Simulation summary

Mo5Cr in C2/m | r2SCAN | shortest center-to-vertex distance in the Cr coordination polyhedron 2.659 Å | first-shell Cr bond distance (max.) 2.670 Å